Calculated properties

| formula | space group | system | functional | remark | result |
|---|---|---|---|---|---|
| TiPtS2Se2 | #164 | P = 1.5 GPa | BEEF-vdW | - | lowest optical phonon at the zone centre (negative if imaginary) 31.12 cm⁻¹ |
| A15 V3Ir | #223 | uniaxially strained by +1.5% along [001] | HSE06 hybrid DFT | - | lowest optical phonon at the zone centre (negative if imaginary) 145.4 cm⁻¹ |
| Ru5Si | Cmmm | - | HSE06 hybrid DFT | - | volume 13.2 Å³ per atom |
| MgYNO | #26 | - | DFT (PBEsol) | - | electron effective mass 0.30 electron masses |
| CsRbK2ZnP2 | #160 | - | HSE06 hybrid DFT | - | lowest optical phonon at the zone centre (negative if imaginary) 37.36 cm⁻¹ |
| ordered In0.5Ga0.5Y2P3 | #8 | - | evGW@r²SCAN | - | calculated smallest direct gap 0.622 eV |
| Sr2Ca4TeSeS4 | C2 | - | rev-vdW-DF2 | doubtful | electron effective mass 0.41 electron masses |
| CdMg5S4Te2 | #156 | - | HSE06 hybrid DFT | - | formation energy -1.20 eV per atom |
| ordered Sc0.4In0.2Ga0.4N | #107 | - | HSE06 hybrid DFT | - | formation energy -0.73 eV per atom |
| L21 MnCo2Al | - | +2.4% biaxial strain parallel to (111) | r²SCAN+rVV10 | - | volume 11.7 Å³ per atom |
| ordered Ba0.5Sr0.5Al0.5Ga1.5O4 | #143 | - | r2SCAN meta-GGA | - | formation energy -2.67 eV per atom |
| Pt2RhAl | #123 | - | PET-OMat-S (machine-learned potential) | without LO-TO splitting | highest zone-center phonon 234 cm⁻¹ |